{"compound": "BaMg3Ga2", "space_group": "Immm", "method": "r2SCAN meta-GGA", "shear modulus [GPa]": 22.5, "Young's modulus [GPa]": 56.6, "Poisson ratio": 0.26, "density [g/cm³]": 3.93, "hydrostatic bulk modulus [GPa]": 39.1, "universal anisotropy index": 2.0}
{"compound": "Al₂Te₆Zn₃", "space_group": "R3", "method": "r²SCAN+rVV10", "nearest neighbours (Zn–Te) [Å]": 2.56, "nearest neighbours (Al–Te) [Å]": 2.63}
{"compound": "SrGeS2", "space_group": "Pmc21", "method": "r2SCAN meta-GGA", "distance to the next valence band [eV]": 0.01}
{"compound": "GaP₄Sr₄", "space_group": "P4₂/nmc", "method": "r²SCAN+rVV10", "mean interband ε2 from 800 to 2500 nm": 4.7}
{"compound": "Fe₃Sb", "space_group": "Fm-3m", "method": "r2SCAN meta-GGA", "states at the Fermi level per eV per atom of its element (Fe 3d)": 0.79, "states at the Fermi level per eV per atom of its element (Sb 5s)": 0.036, "states at the Fermi level per eV per atom of its element (Sb 5p)": 0.23}
{"compound": "infinite-layer CaCuO₂", "method": "r²SCAN shifted to the HSE06 gap", "refractive index at 589 nm (across c)": 3.08, "refractive index at 589 nm (along c)": 1.98}
{"compound": "In₄Ni₄Y₃", "space_group": "Immm", "method": "r2SCAN meta-GGA", "reflectance (450 nm) [%]": 58, "reflectance (550 nm) [%]": 54, "reflectance (633 nm) [%]": 54, "reflectance (650 nm) [%]": 55}
{"compound": "ZrIn2", "space_group": "Pnma", "method": "r2SCAN meta-GGA", "states at the Fermi level [per eV per atom]": 0.35}
{"compound": "PdNbI6", "space_group": "C2/m", "method": "r²SCAN+rVV10", "mean electron effective mass [m_e]": 0.97}
{"compound": "Ca₂In₄LaSr", "space_group": "R-3m", "method": "r2SCAN meta-GGA", "reflectance (450 nm) [%]": 63, "reflectance (550 nm) [%]": 62, "reflectance (633 nm) [%]": 59, "reflectance (650 nm) [%]": 59}
{"compound": "SeTeW", "space_group": "P-6m2", "method": "HSE06 hybrid DFT", "calculated band gap [eV]": 0.89}
{"compound": "C8H8AgN3O3", "space_group": "P-1", "method": "r²SCAN+rVV10", "mean electron effective mass [m_e]": 5.00}